adsorbate-free W(110), F atom (bonded to 2 W of the surface; one of 2 alike) of reacted hexafluorobutadiene (split into 3 × F (on W) and C4F3 (on W)), areal coverage of 0.88 per square nanometer; r²SCAN+rVV10 (remark: other products may be lower); shortest bond length F-W (to the surface) 2.07 Å; longest bond length F-W (to the surface) 2.16 Å; height above the adsorbate-free surface's top heavy atom 1.7 Å